Calculated properties

At the vdW-DF-cx level, Ba2RuVO6 (space group P4/mmm) shows a DOS within ~0.2 eV of E$_{F}$ of 0.379 states/eV per atom and a maximum local spin moment of 0.857 μB.